Simulation summary

Formula, Case, Method, Remark, Bond dissociation energy at 0 K [eV]
the gas-phase dissociation Ti(CH2tBu)Cl3 → Ti(CH2tBu)Cl2 + Cl, -, PBE0-D3(BJ)//ωB97X-D3(BJ), not checked against measurements, 4.17
Cl atom loss from gaseous PCl₂(NiPr₂) to form PCl(NiPr₂), -, B2GP-PLYP-D3(BJ)//ωB97X-D3(BJ), not checked against measurements, 3.45
the gas-phase dissociation Si(OH)2(OEt)2 → Si(OH)(OEt)2 + OH, -, CCSD(T)//ωB97X-D3(BJ), not checked against measurements, 5.94
gas-phase dissociation InMe(Me-amd) → In(Me-amd) + CH3, "Me-amd: N,N'-dimethylacetamidinato", CCSD(T)//ωB97X-D3(BJ), not checked against measurements, 0.87
gas-phase dissociation Bi(NMe2)3 → Bi(NMe2)2 + NMe2, -, CCSD(T)//ωB97X-D3(BJ), not checked against measurements, 2.00
gas-phase loss of THF from CoCl₂(thf), thf: tetrahydrofuran, B2GP-PLYP-D3(BJ)//ωB97X-D3(BJ), not checked against measurements, 1.08
gas-phase decomplexation of pyridine from TiCl₄(py), py: pyridine, PBE0-D3(BJ)//ωB97X-D3(BJ), not checked against measurements, 0.67
the gas-phase dissociation GeHEt3 → GeHEt2 + C2H5, -, CCSD(T)//ωB97X-D3(BJ), not checked against measurements, 3.29
Mn(SiH₃)(CO)₅ → Mn(SiH₃)(CO)₄ + CO (gas phase), -, ωB97M-V//ωB97X-D3(BJ), not checked against measurements, 1.74
gas-phase dissociation ZrCl3(hmds) → ZrCl2(hmds) + Cl, hmds: bis(trimethylsilyl)amido, ωB97M-V//ωB97X-D3(BJ), not checked against measurements, 4.97
the gas-phase dissociation LaCl2(NEt2) → LaCl(NEt2) + Cl, -, PBE0-D3(BJ)//ωB97X-D3(BJ), not checked against measurements, 5.28
gas-phase dissociation AsCl2(OiPr) → AsCl(OiPr) + Cl, -, CCSD(T)//ωB97X-D3(BJ), not checked against measurements, 3.39